Simulation summary

PBEsol predicts that a Mn(Rh)-V(Rh) pair in Rh (in the lowest form on its migration path) (remark: a rival form or path lies close; this method missed its lab check) has a relaxation volume ΔV_rel of -5.9 Å^3.

harmonic transition-state theory on r2SCAN+rVV10//rev-vdW-DF2 gives the reaction Ru(CH3)Cp(CO)2* + O* → Ru(CH3)(CO)2* + cyclo[CH(O)CHCHCHCH]* on Ru(0001) (remark: the same calculation in rev-vdW-DF2 missed its lab check on barriers; only an estimate, as no saddle converged) a common logarithm of the rate constant of the forward reaction in s⁻¹ per site, at 200 °C and unit coverages of -6.9, a common logarithm of the rate constant of the forward reaction in s⁻¹ per site, at 300 °C and unit coverages of -3.3, a common logarithm of the rate constant of the forward reaction in s⁻¹ per site, at 400 °C and unit coverages of -0.7 and a log10(k_rev/s⁻¹) at 300 °C, per site at unit coverages of 0.6.

r2SCAN + a Boltzmann size-effect model gives rock-salt TiN (Fm-3m) (averaged over orientations, single crystal with fully diffuse surfaces) (remark: not checked against measurements; its bulk resistivity comes from a calculation that missed its lab check) a square-wire resistivity at 295 K and 5 nm linewidth of 28.1 μΩ cm, a square-wire resistivity at 295 K and 10 nm linewidth of 21.9 μΩ cm, a square-wire resistivity at 295 K and 20 nm linewidth of 19.0 μΩ cm and a square-wire resistivity at 295 K and 50 nm linewidth of 17.4 μΩ cm.

PBEsol ΔSCF on r2SCAN+rVV10 geometries gives a C atom (in C6H17N3Sn; bonded to 2 H and N) of the adsorbed product of the step O-Sn(NMe2)3* + H → O-Sn(NMe2)2(NMeCH2)* + H2 (earlier: Sn(NMe2)4 binds at O-H and loses NMe2 as HNMe2) on SiO2(101) (α-cristobalite, single SiOH: 4.9 nm⁻²) (coverage 0.61 per nm²) (remark: not checked against measurements; the product may have lower forms; about the mean of a spin-split line) a C 1s XPS peak shift in binding energy, referenced to the C site bonded to 3 H and N in the gas-phase TDMASn precursor of -0.55 eV.

HSE06-D3(BJ)//r2SCAN+rVV10 predicts that the reaction CH3* + H* → CH4(g) (recombinative desorption) at two neighbouring top atoms (Ga-CH3 and Ga-H) on otherwise hydrogen-terminated GaN(0001) surface with one substitutional scandium atom on the nearest same-sublattice top-layer site not bonded to the reaction site (H on three top atoms in four, 1.05 nm² cell) (remark: not checked against measurements; the surface rearranged as it relaxed) has a reaction energy with products at infinite separation of 3.22 eV, a ΔEr to the adsorbed product state, prior to desorption of 3.00 eV and a desorption energy of the gaseous product of 0.21 eV.

r2SCAN+rVV10 gives wurtzite ZnO doped with 4.17% Cd on the cation sites (stress-free, one quasi-random Zn46Cd2O48 cell, uniform polarization reversal through the layered hexagonal structure) (remark: this method missed its lab check; real films switch at far lower fields) an intrinsic coercive field for forward switching, from the steepest slope of the energy path of 17.8 MV/cm and an intrinsic coercive field from max. dE/dP along the path, backward switching of 17.8 MV/cm.

PBEsol on rescaled r2SCAN geometries predicts that H migration by the interstitial mechanism in Ti2AlN (P63/mmc) (remark: not checked against measurements) has a diffusion barrier in the (001) plane without zero-point correction of 0.39 eV and a diffusion barrier in the (001) plane with r2SCAN zero-point correction of 0.43 eV.

RPBE molecular dynamics predicts that one impact of a neutral 5 eV Ar atom on (0001) surface of graphite (incident at 60° from the normal, on a line that passes 1.74 Å from C at the top and 1.03 Å from C at the top, slab at 0 K) (remark: not checked against measurements; the slab relaxed to another structure in this functional; one trajectory, not a mean) has a number of substrate bonds left broken of 0.00.

ωB97M-V//ωB97X-D3(BJ) gives the gas-phase dissociation AlH(NMe3)⁺ → AlH + NMe3⁺ (remark: not checked against measurements) a 0 K dissociation energy of 2.12 eV.

DD-PBE0 on r2SCAN+rVV10 geometries gives perovskite CaTiO3:Ga,F (1 Ga_Ti + 1 F_O per 8 f.u.) (lowest arrangement found, stress-free, space group P1) (remark: not checked against measurements) a theoretical E_gap of 4.03 eV.

r2SCAN on r2SCAN+rVV10 geometries predicts that reacted hexafluorobutadiene (split into C4F4 (on O and Zr) and 2 × F (on Zr)) on bare monoclinic-phase ZrO2 (-111) substrate (coverage 0.75 per nm²) (remark: other products may be lower) has a ΔVL on adsorption with respect to the adsorbate-free substrate of 0.53 eV.

PBEsol on HSE06 geometries predicts that a Sb(Ga) center in InGaZnO4 (P2/m, No. 10) (Ga and Zn ordered in rows, charge +1, spin 1/2, about Cs symmetry, nucleus: Sb with 5 O at 1.94 to 2.15 Å, part of the defect and with the most spin) (remark: this charge is never the stable one; the isotropic part lacks core polarization; in a test radical the isotropic part was over 25% off the all-electron value) has a ¹²¹Sb Fermi contact hyperfine constant of 8619 MHz and an axial component (A∥ − A_iso)/2 of the antimony-121 hyperfine tensor of 50.5 MHz.

ωB97M-V//ωB97X-D3(BJ) gives the reaction Te(SiH3)Cl(g) + e⁻ → TeCl⁻(g) + SiH3⁺(g) + e⁻ (remark: not checked against measurements) a thermochemical threshold at 0 K of 8.19 eV.

r2SCAN+rVV10 + harmonic transition-state theory on rescaled r2SCAN geometries and vibrations gives C interstitial migration in Nb (Im-3m, No. 229) (under 1 bar each of CH4 and H2, as if the solution stayed dilute and no compound formed) (remark: the same calculation in r2SCAN missed its lab check on diffusivities; beyond the dilute limit, so only a formal value) a log10 P (permeability in atoms/m/s, T = 100 °C) of 12.4, a log10 P (permeability in atoms/m/s, T = 400 °C) of 19.3 and a log10 P (permeability in atoms/m/s, T = 800 °C) of 22.7.

ωB97M-V/SMD//B3LYP-D4 with no outer waters predicts that the aqueous equilibrium [Al(H2O)6]³⁺ + C10H12N2O8⁴⁻ ⇌ [Al(C10H12N2O8)]⁻ + 6 H2O (ligand, in any protonation state: ethylenediaminetetraacetate) (remark: this method missed its lab check; the method's mean absolute error on like measurements is 8.1 log units) has a log K for binding at 25 °C of 66.4 and a standard Gibbs free energy change for the reaction at 25 °C of -378.9 kJ/mol.

r2SCAN predicts that Al on Hf's site in a stack of monoclinic HfO2(001) between TiN(111) electrodes (3.1 Å from the electrode's outer plane at interface 1, in the monoclinic HfO2, at a site bonded to 6 O, 6.3×10¹³ per cm²) (remark: one site in one model) has a ΔN_Bader of the electrode due to the defect (positive for electrons gained) of -0.20, a shortest bond length of the Al atom, to O of 1.85 Å and a QTAIM atomic charge of Al of 2.59 e.

transition-state theory on RPBE with r2SCAN+rVV10's prefactor gives an adsorbed Cu monomer on a pseudomorphic Pd double layer on W(110) (remark: not checked against measurements; probably depends on the cell's size; the added element's arrangement is assumed; the prefactor is assumed, and may be tenfold off) an exchange rate per path with a surface atom at 25 °C of 0.00011 s⁻¹, an exchange rate per path with a surface atom at 100 °C of 0.23 s⁻¹, an exchange rate per path with a surface atom at 250 °C of 1400 s⁻¹ and an exchange rate per path with a surface atom at 400 °C of 180000 s⁻¹.

RPBE on rescaled PBEsol geometries predicts that a freestanding 0.8-nm-thick (110)-oriented thin film of CoAl (Pm-3m, No. 221) (4 atomic layers, with 8.9 O atoms/nm² adsorbed in an ordered layer on the top face, 300 K, current along [1-10]) (remark: not checked against measurements) has a ballistic conductance per unit width for a Fermi level shift of -0.2 eV of 4.15 G₀/nm, a ballistic conductance per unit width for a Fermi level shift of -0.1 eV of 4.08 G₀/nm, a ballistic conductance per unit width for a Fermi level shift of +0.1 eV of 3.22 G₀/nm and a ballistic conductance per unit width for a Fermi level shift of +0.2 eV of 3.25 G₀/nm.

RPBE on rescaled r2SCAN geometries gives a freestanding 0.62-nm-thick (111)-oriented thin film of NiSi2 (Fm-3m, No. 225) (6 atomic layers, both faces Si-terminated and cut 0.78 Å above the next Ni layer, with 8 N atoms/nm² adsorbed in an ordered layer on the top face) a density of states at the Fermi energy per conductor atom of 0.284 states/(eV atom).

ωB97X-D3(BJ) gives the product-side complex on the gas-phase ligand-exchange pathway from RhCl3 + BH3 to RhHCl2 + BH2Cl (singlet) (remark: a ground state's spin is unsure) a molar entropy at 298 K and 1 bar referenced to the isolated reactants of -153.0 J/(mol K).

PBE0-D3(BJ)//ωB97X-D3(BJ) gives the gas-phase ion-pair formation e⁻ + SiI(OMe) → Si(OMe)⁺ + I⁻ + e⁻ (remark: not checked against measurements) a thermochemical threshold at 0 K of 6.57 eV.

ωB97M-V//r2SCAN+rVV10 predicts that the reaction SiH4(g) → SiH3* + H* (dissociative adsorption) at two neighbouring atoms of a step's edge (bare Si and bare Si) on otherwise hydrogen-terminated 4H-SiC(000-1) surface with steps one bilayer high (2.62 nm² cell) (remark: not checked against measurements; a structure isn't fully relaxed; its electronic state is in doubt) has a reactant adsorption energy (negative if bound) of -0.28 eV and an E_rxn (product vs. separated reactants) of -3.39 eV.

HSE06 on r2SCAN geometries gives a Ga atom (bonded to 5 O; 3.44 Å from the defect) at interstitial H (charge +1; as a hydroxyl; nearest metals Zn at 2.2 Å, In at 2.5 Å, In at 2.6 Å, In at 2.7 Å and In at 2.9 Å) in amorphous indium gallium zinc oxide with an atomic ratio of In:Ga:Zn = 10:1:1 (remark: such values missed their lab check; a learned potential made the glass) a ⁷¹Ga quadrupole coupling C_Q (eQV_zz/h) of -12.3 MHz.

rev-vdW-DF2 predicts that surface decomposition of SiHCl3* to SiCl3* + H* on the Si termination of NbSi2(10-12) (remark: not checked against measurements) has a ΔE of reaction with adsorbates at infinite separation of -0.94 eV.

r2SCAN+rVV10 predicts that the reaction RuCpEt(CO)2 → RuC9H10O2* (in which the surface's Si-N bond parts; RuCpEt(CO)2 = dicarbonyl(cyclopentadienyl)(ethyl)ruthenium) on a-Si3N4 slab terminated by NH2 (4.3 nm⁻²) and NH (4.3 nm⁻²) (1.16 nm² cell) (remark: not checked against measurements; its edge-sharing tetrahedra may be unusually reactive; one patch of a glass that a learned potential made; the slab has a lower form) has a reaction energy to the adsorbed products, relative to the separated reactants of -0.90 eV.

PBE0-D3(BJ)//ωB97X-D3(BJ) gives gaseous MoCpMe2⁺ (triplet, cation of: (cyclopentadienyl)dimethylmolybdenum) (remark: a ground state's spin is unsure) an electronic energy of the singlet state with respect to the triplet state of 0.27 eV.

optB88-vdW//r2SCAN+rVV10 predicts that the reaction aniline → NHPh* + H* (by N-H scission) on bare WC(0001), ending in W (0.88 nm² cell) (remark: not checked against measurements) has a reaction energy to the adsorbed products, relative to the separated reactants of -3.08 eV.

r2SCAN+rVV10 predicts that a free-standing (110) film of 3 cation layers cut from zinc blende (F-43m) GaN (indexed on a 4.5 × 4.5 × 4.5 Å cell, bare) (remark: not checked against measurements) has an average bond distance in metal layer 1 counting inward from the surface (mean of top and bottom) of 1.876 Å and an average bond distance in metal layer 2 counting inward from the surface (mean of top and bottom) of 1.958 Å.

PBE0-D3(BJ)//ωB97X-D3(BJ) predicts that the gas-phase addition of HCl to WOCl4 to form W(OH)Cl5 (remark: not checked against measurements) has a ΔH of reaction at 298 K of 24.4 kJ/mol.

HSE06 (relaxed in HSE06) predicts that H interstitial in an amorphous Ga-Zn mixed oxide (Ga:Zn = 5:1 by moles of metal) (remark: a learned potential made the glass; not checked against measurements; the RPA puts such levels lower in energy) has a width (standard deviation) of the distribution of (+1/-1) transition levels over sites (charge -1 limited to the hydride form) of 0.20 eV.

scalar-relativistic MP2 predicts that an isolated pair of neutral Sc and Os atoms (lowest electronic state found, relative to the separate atoms) (remark: not checked against measurements; lacks spin-orbit coupling, which matters here; far from CCSD(T), as second order isn't enough) has an energy relative to the separated atoms at R = 1.3 Å of 22.26 eV, an energy relative to the separated atoms at R = 1.4 Å of 9.844 eV, an energy relative to the separated atoms at R = 1.5 Å of 2.413 eV, an energy relative to the separated atoms at R = 1.6 Å of -1.813 eV and an energy relative to the separated atoms at R = 1.8 Å of -4.769 eV.

LDA on r2SCAN+rVV10 geometries predicts that a shorted capacitor of tetragonal (P4mm) PbZr0.5Ti0.5O3 (001) between Pt(001) electrodes (17 cation planes thick, ending in (Zr,Ti)O2, ordered alloy, fcc Pt strained to fit the film, abrupt single-domain model) (remark: the same calculation in HSE06 missed its lab check) has an electron SBH at the interface on the tail side of the polarization vector of 1.17 eV, a φBn at the interface where P points from the film into the electrode of 0.76 eV, an EF − EV at the interface that the polarisation points away from of 1.17 eV and a hole barrier height for polarization directed toward the interface of 1.57 eV.